First-principles data

PBEsol predicts that CdMgGa₄O₈ in #216 has a ρ of 5.856 g cm⁻³, a mean nearest-neighbour distance of 2.009 Å, an a of 8.511 Å and an average nearest-neighbor distance at the 4-coordinate Mg site of 2.017 Å. Experimentally, ZrSiO4 (phase not stated) has a shear modulus of 109 GPa (isotropic average). Experimentally, ZrSiO4 (zircon, I41/amd) has a Young's modulus of 230 GPa (298 K). r2SCAN gives ZrSiO₄ in #216 a G_Hill of 20.93 GPa, a VRH Young's modulus of 59.05 GPa, an elastic stiffness c11 of 128.9 GPa, an elastic stiffness c12 of 101.2 GPa and an elastic stiffness c44 of 27.62 GPa.